protolytic cleavage of a ligand from MoCl5 by HN(CH3)2 yielding Mo(N(CH3)2)Cl4 and HCl in the gas phase by ωB97X-D3(BJ) → first reactant's reacting Mo–Cl bond length 2.28 Å, MBO(Mo–Cl) for the reacting bond in the first reactant 1.13, Hirshfeld charge of Mo in the first reactant 0.65 e, length of the reacting H–N bond in the second reactant 1.01 Å, Mayer bond order of the second reactant's reacting hydrogen–nitrogen bond 0.98